DFT results

Calculations on CuBe4 (I4/m) with DFT (r2SCAN) yield a r2SCAN square-wire resistivity ρ (w = 8 nm, T = 300 K) of 14.5 micro-ohm cm.